{"formula": "Ni-Ir-Cu-Au compound Ni6Ir15Cu2Au4", "sg": "C2/m, no. 12", "xc": "r²SCAN", "cell volume per atom [Å^3/atom]": 13.8}
{"formula": "MgBe2(PO4)2", "sg": "P-3", "xc": "HSE", "theoretical energy gap [eV]": 8.21}
{"formula": "MgZn2-type KAu2", "case": "(10-13) surface", "xc": "r²SCAN", "WF [eV]": 2.97}
{"formula": "BiRhS (bismuth rhodium sulfide)", "sg": "P213, no. 198", "xc": "HSE", "theoretical Eg (direct) [eV]": 1.31, "theoretical SOC-corrected band gap [eV]": 0.76}
{"formula": "Ti22Ta2O49", "sg": "Pm", "xc": "r2SCAN+U", "bulk elastic modulus [GPa]": 197}
{"formula": "AgCrTe2 (silver chromium telluride)", "sg": "R-3m, no. 166", "xc": "r2SCAN+rVV10", "ΔHf [eV/atom]": -0.26}
{"formula": "Sc2Fe3Al", "sg": "P63/mmc", "case": "(10-11) surface", "xc": "r²SCAN", "WF [eV]": 3.30}
{"formula": "Rh-Cu-Al compound RhCu7Al6", "sg": "R-3m, no. 166", "xc": "r²SCAN", "E_hull (compound itself excluded from the hull) [meV atom⁻¹]": 25, "DOS(EF) [per eV per atom]": 0.22}
{"formula": "Cs2Pd3Se4 (cesium palladium selenide)", "sg": "Fmmm, no. 69", "xc": "r2SCANh", "theoretical energy gap [eV]": 1.81}
{"formula": "MnCr3O6", "sg": "P21", "xc": "r²SCAN", "theoretical energy gap [eV]": 0.72}
{"formula": "Ge5S6", "sg": "F-43m, no. 216", "xc": "HSE", "theoretical energy gap [eV]": 2.48}
{"formula": "CaNd2Ga2O7 (calcium neodymium gallium oxide)", "sg": "Cc, no. 9", "xc": "r²SCAN", "cell volume per atom [Å^3/atom]": 12.2}
{"formula": "MgAl2O4 (magnesium aluminum oxide)", "sg": "Cm, no. 8", "xc": "r²SCAN", "net magnetic moment μ [Bohr magnetons per atom]": 0.00}
{"formula": "CdPtO3 (cadmium platinum oxide)", "sg": "R-3, no. 148", "case": "neutral vacant oxygen site, in the oxygen-rich limit", "xc": "r²SCAN", "E_f [eV]": 2.66}
{"formula": "Ta3Re2", "sg": "I4/mmm", "case": "(107) surface", "xc": "GGA-PBEsol", "surface energy [J/m²]": 3.43}
{"formula": "CsCdBi", "sg": "P4/nmm", "xc": "r2SCAN+rVV10", "net magnetic moment μ [Bohr magnetons per atom]": 0.00}
{"formula": "Cu15Sn16Br (copper tin bromide)", "sg": "R-3m, no. 166", "xc": "r2SCAN+rVV10", "density [g cm⁻³]": 7.95, "E_hull (compound itself excluded from the hull) [meV atom⁻¹]": 39, "cohesive energy per atom [eV/atom]": 3.73, "DOS(EF) [per eV per atom]": 0.33}
{"formula": "Y-Ni-Ru compound YNi4Ru", "sg": "Cmmm, no. 65", "case": "(041) surface", "xc": "r²SCAN", "WF [eV]": 3.94}
{"formula": "Sc2TcSi2 (scandium technetium silicide)", "sg": "P4/mbm, no. 127", "xc": "r²SCAN", "average vacancy-set energy [eV]": 2.76}
{"formula": "La2SiO5", "sg": "P21/c", "case": "interstitial Cu", "xc": "the study of a defect (r2SCAN, against HSE06's band edges)", "ΔEf of the defect at midgap under optimal growth conditions for its formation [eV]": 2.10, "copper interstitial defect formation energy relative to the pure element, with the Fermi level at midgap [eV]": 2.10}
{"formula": "CoHfO3", "sg": "R-3", "xc": "r2SCAN+U", "ΔHf [eV/atom]": -2.75}
{"formula": "Li3Nb6O11 (lithium niobium oxide)", "sg": "P-3m1, no. 164", "xc": "r²SCAN", "elongation of the equilibrium crystal habit": 1, "flatness of the equilibrium crystal shape": 2.36, "relative area of the most exposed facet family in the Wulff construction [%]": 56, "weighted surface energy γ̄ (Wulff shape) [J/m²]": 0.65, "5 nm particle formation energy [eV/atom]": -2.435, "proportion of the equilibrium crystal habit covered by {0001} faces [%]": 56}
{"formula": "Li2Ba4OF8", "sg": "P4/mmm, no. 123", "xc": "r²SCAN", "cell volume per atom [Å^3/atom]": 16.7}
{"formula": "Hf2AuB3 (hafnium gold boride)", "sg": "P-3m1, no. 164", "case": "(0001) surface", "xc": "the study of adsorption in HSE06 (starting from r2SCAN's structures)", "ΔE_H* (HSE06) [eV]": 0.11, "CO adsorption energy (HSE06) [eV]": -0.42, "HSE06 adsorption energy difference E_ads(H) − E_ads(CO) [eV]": 0.52}